Calculated properties

r2SCAN+rVV10 gives the band of the symmetric Ru-C stretch of C bonded to O and Ru (one mode per cell) at the reacting site after the step Ru(chd)(CO)3 → Ru(chd)(CO)2* + CO (chd = 1,3-cyclohexadiene) on β-Si3N4(0001) with 6.0 NH2/nm² and 6.0 NH/nm² (in-plane cell area of 1.5 nm²) (remark: such values missed their lab check in r2SCAN+rVV10; the product may have lower forms; less sure, as it couples to atoms that were held) a harmonic normal-mode frequency of 499 1/cm and a harmonic frequency ω of the deuterated analog (D for H) of 495 1/cm.
a mean-field microkinetic model on rev-vdW-DF2 (worse than guessing on published processes) predicts that thermal ALD of tungsten films on W(110) from WOCl4, with CO as the second reactant (doses: 10 Pa for 2 s then 100 Pa for 10 s, with 5 s purges) (remark: this model missed its lab check; no growth of W, with solid WCl3 favoured; that may be false, as this functional puts deposition too far uphill) has a net W deposition per ALD cycle at 200 °C of 0.00 atoms/nm².
PBEsol ΔSCF on r2SCAN+rVV10 geometries gives a surface Al atom (bonded to 3 O, and to Cl of the adsorbate; 0.7 Å above the adsorbate-free surface's top heavy atom) beside intact adsorbed WOCl4 on bare alpha-Al2O3 (0001) (surface coverage 0.73 nm⁻²) (remark: its lab check passed, but had no case like this; partly dissociated, with a bond stretched by over 18%; its calibration, in a metal, may not carry over; at best metastable, as a reacted form is lower; a bond of the surface opens) a BE(Al 2p3/2) relative to E_vac of the surface prior to adsorption (single-line experimental calibration) of 79.14 eV.
r2SCAN on HSE06 geometries predicts that the Sc-F pair (Sc_{Hf}–F_{O}) in HfO2 (Pca21) (charge +1, spin 1/2, on the O site with 3 Hf at a mean 2.10 Å, about C1 symmetry, nucleus: O with 2 Hf at 2.14 to 2.24 Å and 1 Sc at 2.27 Å, with the most spin) (remark: a lower, rearranged state exists; the electron may be partly the host's own; in a test radical the isotropic part was over 25% off the all-electron value) has a ¹⁷O isotropic hyperfine coupling constant of -86.0 MHz and an anisotropic part b of the ¹⁷O hyperfine interaction (A∥ = a_iso + 2b) of -106 MHz.
DD-r2SCAN gives Sn on Si's site next to interstitial H in α-quartz SiO2 (P3221) (net spin 1 μB at charge 0 and 0 μB at charge -1) (remark: it has rearranged away from the named sites; the carrier changes its orbital on the way; from an extrapolated curve; such barriers missed their lab check, and real ones can be far lower) a classical electron capture barrier at charge 0 from the configuration coordinate diagram of 2.40 eV.
DD-r2SCAN predicts that the Te-Au pair (Te_{Si}–Au_{Si}) in Si (most stable geometry for each charge state) (remark: the spin is unsure) has a (+/0) defect level above the top of the valence band of 0.44 eV, a pressure coefficient of the (+1/0) transition level relative to the valence band maximum of 2 meV/GPa and a pressure derivative of the (+1/0) level depth below the conduction-band minimum of -19 meV/GPa.
r2SCAN+rVV10 predicts that a cluster of 5 Cu atoms on the bare IrO2(110) surface (no reaction with the surface) (remark: this method missed its lab check; may include a change of the surface itself; the thin slab distorts) has an energy difference between heaped or upright and flat-lying structures (former minus latter) of -0.41 eV.
LAK on r2SCAN geometries predicts that ZnTe (F-43m) with Br on 3.12% of the Te sites (5.6×10²⁰ cm⁻³) (periodic array of neutral dopants, at the undoped r2SCAN+rVV10 lattice, no spin-orbit coupling) (remark: the same calculation in HSE06 missed its lab check) has a theoretical change in the gap between the host-like VBM and CBM on doping of -0.178 eV.
r²SCAN gives an O atom (bonded to 1 In and 2 Ga; 3.01 Å from the defect) at interstitial H (charge -1; as H on metal; nearest metals Ga at 1.6 Å, Ga at 1.9 Å, Ga at 2.6 Å, Ga at 2.9 Å and Ga at 3.0 Å) in amorphous In-Ga oxide (In:Ga = 1:5) (remark: such values missed their lab check; a learned potential made the glass; usually not the lowest form at this charge) a nuclear quadrupole coupling constant C_Q of ¹⁷O of 6.09 MHz and an electric-field-gradient (EFG) asymmetry η of 0.74.
r2SCAN+rVV10 gives initially bare GaAs(110), after adsorbing 11.8 F per nm² (1.35 nm² cell) (remark: a rebuilt layer, which a real surface needn't reach) a pre-modification mean Bader charge of surface Ga that becomes bonded to 1 added F of 0.73 e, a q_Ga from Bader analysis, averaged over surface Ga with 1 bonded added F, after modification of 1.10 e, an initial mean bond distance to back-bonded As neighbours, intact bonds, for surface Ga that takes up 1 added F of 2.460 Å and a mean d(Ga–As) of intact back bonds, post-modification, surface Ga with 1 added F of 2.439 Å.
r2SCAN with a full core hole predicts that an O atom (of a hydroxyl; neighbours In at 2.10 Å (which has 6 O), In at 2.20 Å (5 O), In at 2.32 Å (6 O); H at 0.973 Å; 0.97 Å from the defect) at interstitial H (charge +1; as a hydroxyl; nearest metals Zn at 2.3 Å, In at 2.5 Å, In at 2.5 Å, In at 2.7 Å and In at 2.8 Å) in amorphous ternary oxide containing indium and zinc in a mole ratio of 1 to 3 (spectral broadening 1 eV, measured ZnO peak used as the energy calibration standard) (remark: such values missed their lab check; a learned potential made the glass) has an O K-edge onset energy (σ = 0.25 Mb) of 533.61 eV, a center of mass of the O K-edge XAS spectrum between 528 and 548 eV of 539.46 eV, an E_peak (O K-edge XAS, peak 1 of 2) of 535.4 eV and a photon energy of O K-edge absorption peak 2 of 2 of 540.6 eV.
DD-r2SCAN + one-dimensional multiphonon theory with HSE06 coupling predicts that the Sn-Mn pair (Sn_{Ga}–Mn_{Ga}) in GaN (net magnetization 4 μB (q = +1), 5 μB (q = 0)) (remark: from an extrapolated curve; such values missed their lab check badly, and real capture can be far faster) has a direct non-radiative multiphonon capture cross-section for holes at room temperature, defect initially in charge state 0 of 1.4e-17 cm².
GGA-PBEsol predicts that a free-standing [111] nanowire (d = 0.47 nm) of Co (Fm-3m) (10 atoms per unit cell) (remark: partly reconstructed from the ideal cut; a lower magnetic state may have been missed) has a maximum atomic magnetic moment of 1.90 μ_B, a lowest signed atom-resolved magnetic moment (positive along the largest moment) of 1.82 μ_B and a signed sum of atomic magnetic moments in the 10-atom cell of 18.66 μ_B.
r2SCAN+SOC + Boltzmann transport predicts that PtCoO2 delafossite (remark: the same calculation in r2SCAN missed its lab check) has an electron mean free path λ along a at 295 K, from the ρλ product and the phonon-limited resistivity of 68.4 nm, a phonon-limited electron mean free path at 295 K along the c axis, calculated as ρλ divided by the phonon-limited resistivity of 67.8 nm, an a-axis electron mean free path at 295 K (current-weighted average) of 68.8 nm and a λe along c (current-weighted, T = 295 K) of 68.3 nm.
r²SCAN gives HfB2 (P6/mmm) (AlB2-type crystal, [0001] tensile test, cell otherwise free to relax) a σ_true at 30% tensile strain of 58.7 GPa, a σ_true at 32.5% tensile strain of 58.8 GPa, a σ_true at 35% tensile strain of 58.4 GPa, a σ_true at 37.5% tensile strain of 57.6 GPa and a σ_true at 40% tensile strain of 56.6 GPa.
r²SCAN predicts that interstitial Cl in WC (P-6m2) (another low site, Cl takes a site of C and pushes that atom out, Cl next to 6 W and 9 C, host C displaced off the lattice sites, 0.05 Å from the nearest ideal C site) has a Cl vibrational energy ħω (lowest of three modes, frozen host lattice) of 51 meV, a Cl vibrational energy ħω (middle of three modes, frozen host lattice) of 52 meV and a ħω_max of the three Cl modes (fixed host) of 53 meV.
RPBE on r2SCAN geometries gives an added P atom in a-W4N (atom relaxed after insertion at the largest voids, unweighted mean over sites) (remark: the same calculation in r2SCAN missed its lab check; a learned potential made the glass; some hops don't start from their lowest state; single hops understate the barrier to diffusion) a lowest barrier for a single hop of 1.43 eV and a transition-state solution energy for the easiest hop, relative to bulk phosphorus of 0.80 eV.
HSE06 on r2SCAN geometries gives an O atom (bonded to 1 In and 2 Ga; 2.71 Å from the defect) at interstitial H (charge -1; as H on metal; nearest metals In at 1.8 Å, Ga at 2.2 Å, Ga at 2.5 Å, Ga at 2.7 Å and In at 2.8 Å) in non-crystalline In–Ga–Zn oxide with [In]:[Ga]:[Zn] = 1:4:1 (remark: such values missed their lab check; a learned potential made the glass; usually not the lowest form at this charge; includes a lasting rearrangement of the glass; the sign means little, as η is near 1) a nuclear quadrupole coupling constant C_Q of ¹⁷O of 6.19 MHz.
HSE06 ΔSCF on r2SCAN+rVV10 geometries gives a Cl atom (bonded to Zr; accepting an H bond from O; one of 4 alike) of intact adsorbed ZrCl4 on AlN(0001) slab with a mixed top termination of 75% Al–OH and 25% Al–H2O (surface coverage 1.00 nm⁻²) (remark: not checked against measurements; the slab has an unscreened polarization field; the surface is metastable, as it has a lower form; partly dissociated, with a bond stretched by over 18%; a bond of the surface opens) a Cl 2p3/2 binding energy shift relative to Cl bonded to Zr in gas-phase ZrCl4 of -3.30 eV.
LC-ωPBE-D3(BJ)/SMD//B3LYP-D4 predicts that the Si(SiH3)(OH)2-H + CH3COOOH reaction (Si-H oxidation in water, cluster model of Si) (3 additional explicit water molecules, 1 M etchant, stepwise oxidation) (remark: this method missed its lab check) has a log10 k (Eyring, per bond, k in s⁻¹, 25 °C, 1 M etchant) of -7.6.
r2SCAN+rVV10 predicts that an Er dopant on a Bi site (Er_{Bi}) in rhombohedral Bi2Se3 has an erbium Bader net charge at a total defect charge of 0 of 1.87 e.
optB86b-vdW on r2SCAN geometries predicts that Fe on C's site in TiC (Fm-3m) (remark: not checked against measurements) has a defect formation energy of dissolved Fe, carbon chemical potential from diamond, Fe from its bulk of 4.57 eV.
GGA-PBEsol predicts that interstitial S at the 1/2⟨110⟩ 60° dislocation in Al (Fm-3m) (Burgers vector 1/2⟨110⟩, line along ⟨110⟩, glide plane (111), one defect per 8.5 Å of line) has a shortest interatomic distance to S at the core of 2.38 Å, a Löwdin charge on S at the dislocation core of -0.09 e, a distance of the lowest-energy site from the dislocation core centre of 1.4 Å and a percentage excess in Voronoi volume at its preferred site in the pristine core of 3.8 %.
PBEsol on HSE06 geometries gives Fe on Zr's site in monoclinic ZrO2 (P21/c) (charge -2, spin 2, about C1 symmetry, nucleus: Zr with 7 O at 1.96 to 2.34 Å, 3.87 Å from the atom with the most spin) an integrated spin magnetization in the atom's Voronoi volume of 0.005 electrons.
r2SCAN-D4//rev-vdW-DF2 gives solid B3N3Cl6 (SMILES ClB1N(Cl)B(Cl)N(Cl)B(Cl)N1Cl) (molecular crystal, space group R3, 1 formula unit per primitive cell) (remark: the same calculation in rev-vdW-DF2 missed its lab check on differences between like compounds; melting and decomposition are ignored) a log₁₀[p_vap(25 °C)/Pa] of -0.3, a log₁₀[p_vap(75 °C)/Pa] of 2.0, a log₁₀[p_vap(125 °C)/Pa] of 3.7, a log₁₀[p_vap(175 °C)/Pa] of 5.0 and a temperature at which the vapour pressure of the solid reaches 1 Torr of 351 K.
harmonic transition-state theory on optB88-vdW//rev-vdW-DF2 predicts that the reaction Cu(hfac)2* + H* → Cu(hfac)* + Hhfac* on Al/Cu-terminated η2-CuAl(001) (axes b < c < a) (Hhfac: hexafluoroacetylacetone (enol), hfac: hexafluoroacetylacetonate) (remark: the same calculation in rev-vdW-DF2 missed its lab check on barriers) has a log₁₀(k1/s⁻¹), forward step, per site with θ = 1 for each adsorbed reactant, T = 200 °C of -4.5, a log₁₀(k1/s⁻¹), forward step, per site with θ = 1 for each adsorbed reactant, T = 300 °C of -1.3, a log₁₀(k1/s⁻¹), forward step, per site with θ = 1 for each adsorbed reactant, T = 400 °C of 0.9 and a log10 of the reverse rate constant in s⁻¹ at 300 °C, per site at unit coverages of -8.5.
transition-state theory on RPBE with PBEsol's prefactor gives a single Au adatom at a triangular-microfacet step edge (B step) on the (0001) face of Ru (remark: the same calculation in r2SCAN+rVV10 missed its lab check on barriers) a downhill hop rate across the step edge, per path, 25 °C of 6.5e+06 s⁻¹, a downhill hop rate across the step edge, per path, 100 °C of 7.1e+07 s⁻¹, a downhill hop rate across the step edge, per path, 250 °C of 1.1e+09 s⁻¹ and a downhill hop rate across the step edge, per path, 400 °C of 5e+09 s⁻¹.
HISS predicts that an As dangling bond (backed by one Al, one Ga and one In) with added SH near the interface of Al2O3 on As-terminated In0.5Ga0.5As(001) (1.1 Å beneath the top (001) surface of In0.5Ga0.5As, As-terminated, in contact with Al2O3, interface 1) (remark: one site in one model; the site was built around H, so may be tight; a lower structure may be missing; the passivant doesn't stay bonded at the defect; the defect moves or rebonds away from this site; not checked against measurements) has an EB vs. free SH radical, positive if bound, constant charge 0 of 2.33 eV, an E_bind (> 0 for bound) with respect to free SH•, EF at VBM(In0.5Ga0.5As) of 1.66 eV, an energy released on binding a free SH radical, Fermi level at the middle of the In0.5Ga0.5As band gap of 2.08 eV and an energy released on binding a free SH radical, EF at the CBM of In0.5Ga0.5As of 2.27 eV.
PBEsol + Landauer transport predicts that Mg at the Σ11 (113)[1-10] symmetric tilt grain boundary in fcc Rh (solute in place of Rh, solute density per area 2.78 nm⁻²) (remark: the same calculation in r2SCAN missed its lab check on pure metals' clean boundaries; may not be converged) has a change in specific resistance relative to the clean grain boundary of 0.2 fΩ m², a Sharvin-corrected specific resistance of 0.402 fΩ m², a R̄ of 48.5 % and a specific Landauer conductance (per unit area) of 1.207 ×10¹⁵ S/m².
rev-vdW-DF2 gives the reaction CH2* → CH* + H* on Al/Rh-terminated RhAl(110) precovered with 5.9 Al(CH3) per nm² (1.01 nm² cell) (remark: this method missed its lab check on clean surfaces' barriers; the surface itself rearranges; only an estimate, as no saddle converged) a forward activation barrier from the adsorbed reactant of 1.48 eV and a transition-state destabilization relative to the clean surface, both energies referenced to the gas (positive = less stable) of 1.53 eV.
r2SCAN with semicore states gives an O atom (bonded to 1 In and 3 Zn at 1.85 to 2.18 Å) in amorphous In-Ga-Zn oxide (In:Ga:Zn = 1:3:6) (defect-free, quenched sample 8) (remark: such values missed their lab check; a learned potential made the glass) a nuclear quadrupole coupling constant C_Q of ¹⁷O of -1.60 MHz.
rev-vdW-DF2 gives the reaction ZrCp2Cl2* + AlCl3* → ZrCp2Cl* + AlCl4* on Al-terminated D023-ZrAl3(110) (remark: this method puts whole depositions too far uphill) a surface reaction energy ΔE, each adsorbate in its own cell of -0.11 eV.